crystal; space group; theory; electron effective mass [electron masses]
Pb₂HfSnO₆; Fm3̄m, cubic; DFT-HSE06; 0.29